We ran r²SCAN on In4Al4N2As5P (#8) and found that its volume per atom is 21 Å³/atom.